Calculated properties

With r2SCAN-D4/SMD//B3LYP-D4 with 12 explicit outer waters, we obtain for the aqueous complexation reaction [Ir(NH$_3$)$_3$(H$_2$O)$_3$]3+ + NH$_3$ = [Ir(NH$_3$)$_4$(H$_2$O)$_2$]3+ + H$_2$O (remark: the same calculation in ωB97M-V/SMD missed its lab check; the method's mean absolute error on like measurements is 1.9 log units) a log stability constant (log₁₀ K) at 25 °C of 9.1.

Calculations on the ligand exchange [Au(H$_2$O)$_2$]⁺ + CH$_4$N$_2$S → [Au(CH$_4$N$_2$S)(H$_2$O)]⁺ + H$_2$O in water (ligand, in any protonation state: thiourea) with ωB97M-V/SMD//B3LYP-D4 with 12 explicit outer waters (remark: this method missed its lab check; the method's mean absolute error on like measurements is 1.8 log units; a structure keeps a stray imaginary mode) yield a log stability constant (log₁₀ K) at 25 °C of 14.9 and a standard Gibbs free energy of reaction at 25 °C of -84.8 kJ/mol.

With LC-ωPBE-D3(BJ)/SMD//B3LYP-D4 with no outer waters, we obtain for the aqueous equilibrium [Mg(H2O)6]²⁺ + HPO4²⁻ ⇌ [Mg(HPO4)(H2O)5] + H2O (ligand, in any protonation state: phosphate) (remark: the same calculation in ωB97M-V/SMD missed its lab check; the method's mean absolute error on like measurements is 8.8 log units) a log stability constant (log₁₀ K) at 25 °C of 11.1.

Calculations on the aqueous equilibrium [GeF5(H2O)]⁻ + F⁻ ⇌ [GeF6]²⁻ + H2O with DLPNO-CCSD(T)/CBS//B3LYP-D4 plus ωB97M-V/SMD solvation with no outer waters (remark: the same calculation in ωB97M-V/SMD missed its lab check; the method's mean absolute error on like measurements is 9.5 log units) yield a log stability constant (log₁₀ K) at 25 °C of 17.2.

Calculations on the aqueous equilibrium [Mn(H2O)6]³⁺ + HO2⁻ ⇌ [Mn(HO2)(H2O)5]²⁺ + H2O (ligand, in any protonation state: peroxide) with r2SCAN-D4/SMD//B3LYP-D4 with 12 explicit outer waters (remark: the same calculation in ωB97M-V/SMD missed its lab check; the method's mean absolute error on like measurements is 1.9 log units; spin-contaminated) yield a log stability constant (log₁₀ K) at 25 °C of 13.9.

Calculations on the aqueous equilibrium [BF3(H2O)] + F⁻ ⇌ [BF4]⁻ + H2O with ωB97M-V/SMD//B3LYP-D4 with 12 explicit outer waters plus a DLPNO-CCSD(T) correction found without them (remark: the same calculation in ωB97M-V/SMD missed its lab check; the method's mean absolute error on like measurements is 2.3 log units) yield a log stability constant (log₁₀ K) at 25 °C of 5.5.

Calculations on the aqueous equilibrium [Mn(NH3)(H2O)5]²⁺ + NH3 ⇌ [Mn(NH3)2(H2O)4]²⁺ + H2O with r2SCAN-D4/SMD//B3LYP-D4 with 12 explicit outer waters (remark: the same calculation in ωB97M-V/SMD missed its lab check; the method's mean absolute error on like measurements is 1.9 log units) yield a log stability constant (log₁₀ K) at 25 °C of 1.6.

With ωB97M-V/SMD//B3LYP-D4 with 12 explicit outer waters plus a DLPNO-CCSD(T) correction found without them, we obtain for the aqueous equilibrium [HfF5(H2O)2]⁻ + F⁻ ⇌ [HfF6]²⁻ + 2 H2O (remark: the same calculation in ωB97M-V/SMD missed its lab check; the method's mean absolute error on like measurements is 2.3 log units) a log stability constant (log₁₀ K) at 25 °C of 3.9.

Calculations on the complexation equilibrium [Cu(H$_2$O)$_4$]⁺ + C$_4$H$_4$NO$_2$⁻ ⇄ [Cu(C$_4$H$_4$NO$_2$)(H$_2$O)] + 3 H$_2$O in water (ligand, in any protonation state: succinimidate) with PBE0-D3(BJ)/SMD//B3LYP-D4 with no outer waters (remark: the same calculation in ωB97M-V/SMD missed its lab check; the method's mean absolute error on like measurements is 8.8 log units) yield a log stability constant (log₁₀ K) at 25 °C of 13.3.

With r2SCAN-D4/SMD//B3LYP-D4 with no outer waters, we obtain for the binding of Cl⁻ to [RhCl(H2O)5]²⁺ in aqueous solution to form [RhCl2(H2O)4]⁺ and H2O (remark: the same calculation in ωB97M-V/SMD missed its lab check; the method's mean absolute error on like measurements is 8.8 log units) a log stability constant (log₁₀ K) at 25 °C of 14.7.

With LC-ωPBE-D3(BJ)/SMD//B3LYP-D4 with no outer waters, we obtain for the aqueous equilibrium [Cu(H2O)4]⁺ + CH5N ⇌ [Cu(CH5N)(H2O)3]⁺ + H2O (ligand, in any protonation state: methylamine) (remark: the same calculation in ωB97M-V/SMD missed its lab check; the method's mean absolute error on like measurements is 8.8 log units) a log stability constant (log₁₀ K) at 25 °C of 7.2.

Calculations on the solution equilibrium [In(H$_2$O)$_6$]^3+ + C$_3$H$_6$NO$_2$^- <=> [In(C$_3$H$_6$NO$_2$)(H$_2$O)$_4$]^2+ + 2 H$_2$O with water as the solvent (ligand, in any protonation state: L-alaninate) with ωB97M-V/SMD//B3LYP-D4 with 12 explicit outer waters plus a DLPNO-CCSD(T) correction found without them (remark: the same calculation in ωB97M-V/SMD missed its lab check; the method's mean absolute error on like measurements is 2.3 log units) yield a log stability constant (log₁₀ K) at 25 °C of 10.0.